First-principles data

Se5S (C2, #5), temperature: 600, bands: hse06, carriers: holes, doping: 19; AMSET without the carriers' screening of phonons (r²SCAN's bands fitted to HSE06's, with spin-orbit coupling); 1/τ_POP (holes, pure crystal, 600 K): 42.8 per ps; AMSET thermopower at 600 K for 10¹⁹ cm⁻³ hole doping: 502 μV K⁻¹
CdMgSb4 (F222, #22), temperature: 600, bands: hse06, carriers: holes, doping: 19; AMSET without the carriers' screening of phonons (r²SCAN's bands fitted to HSE06's, with spin-orbit coupling); 1/τ_POP (holes, pure crystal, 600 K): 57.2 per ps; AMSET thermopower at 600 K for 10¹⁹ cm⁻³ hole doping: 451 μV K⁻¹
CdSb2 (I4122), temperature: 600, bands: hse06, carriers: holes, doping: 19; AMSET without the carriers' screening of phonons (r²SCAN's bands fitted to HSE06's, with spin-orbit coupling); 1/τ_POP (holes, pure crystal, 600 K): 68.7 per ps; AMSET thermopower at 600 K for 10¹⁹ cm⁻³ hole doping: 416 μV K⁻¹